{"compound": "rhombohedral ordered In₀.₅GaAl₀.₅O₃", "space_group": "R3, no. 146", "system": "(0001) in-plane biaxial strain of +0.5%", "method": "PBE0@PBE", "calculated minimum vertical band gap [eV]": 4.749}
{"compound": "orthorhombic lanthanum aluminum oxide LaAlO₃", "space_group": "Imma, no. 74", "method": "SCAN", "remark": "doubtful: it includes the strain energy of another functional's geometry", "energy relative to the R3̄c phase [meV per atom]": -0.03}